Computed values

Calculations on rhombohedral Al₄Pt₂Rh (space group R3̄m) with DFT-r2SCAN yield a density of states within about 0.2 eV of the Fermi level of 0.131 states/eV per atom.
Calculations on an orthorhombic Co₆Mn₅Si(001) slab (space group Immm) (17.8 Å thin film) with DFT-HSE06 yield a density of states within about 0.2 eV of the Fermi level of 0.265 states/eV per atom, a spin polarisation near the Fermi level of 9.90 % and a largest spin moment on one atom of 3.987 μB.
With HSEsol+SOC, we obtain for an orthorhombic Mo₂Ta₃W(100) slab (space group Cmmm) (11.5 Å thin film) a density of states within about 0.2 eV of the Fermi level of 0.603 states/eV per atom.
With DFT-r2SCAN, we obtain for a tetragonal CaGe₂Pt₄(001) slab (space group P4₂/mnm) (7.9 Å thin film) a density of states within about 0.2 eV of the Fermi level of 0.418 states/eV per atom.